crystal	symmetry	case	functional	remark	energy relative to the P3m1 order with 43% unlike pairs [meV/atom]
Ta$_{2}$MoSi$_{2}$C$_{5}$	#156	ordered P3m1 structure with 36% unlike-atom pairs	rMS-RPBEl	doubtful: it includes the strain energy of another functional's geometry	-34.36